- ErPt2Si2 in P4/nmm, neutral platinum vacancy (V_Pt), site 2a at 0.75 0.25 0, Pt-rich: r²SCAN E_f (unrelaxed) 1.98 eV, ΔM_tot (excluding 4f moments) 0.0 μB
- ZnSO4 in Cmcm, (112) surface plane, terminated by O over O: r²SCAN offset of occupied surface levels above the VB edge 0.28 eV, directionally averaged tensile surface stress 0.7 N/m